Calculations on an O atom (bonded to 1 In and 2 Zn; 1.55 Å from the defect) at interstitial H (charge +1; as a hydroxyl; nearest metals Ga at 2.3 Å, Zn at 2.5 Å, Zn at 2.7 Å, In at 2.8 Å and In at 3.5 Å) in amorphous InGaZnO4 (cooled at 270 K/ps) with DFT-r2SCAN (remark: such values missed their lab check; a learned potential made the glass; includes a lasting rearrangement of the glass) yield an oxygen-17 quadrupolar coupling C_Q of 2.81 MHz and a η (EFG) of 0.36.